DFT results

formula & space group & method & result \\
\hline
AgTaO(SeO$_3$)$_2$ & Cmcm & r2SCAN and r2SCAN+rVV10 & high-frequency dielectric constant 4.36; ionic dielectric constant ε$_{ion}$ 20.7; index of refraction 2.09; linear birefringence 0.263; sub-gap reflectivity R 0.124; electronic polarizability α$_e$ 19.0 Å³ per formula unit \\
Li3CrF6 & Pna21 & HSE & high-frequency dielectric constant 2.14; index of refraction 1.46; linear birefringence 0.030; sub-gap reflectivity R 0.035; electronic polarizability α$_e$ 6.51 Å³ per formula unit \\